Simulation summary

one N atom replacing one O atom in amorphous In-Ga oxide (In:Ga atomic ratio 1:1), O site originally coordinated by two Ga at 1.84 and 1.84 Å and one In at 2.18 Å
functional: DD-PBE0
remark: a learned potential made the glass; not checked against measurements, and a related check on crystals missed; one site in one model; includes a lasting rearrangement of the glass
transition level below conduction band (+1/-1): 0.77 eV
transition level above valence band (+1/-1): 2.98 eV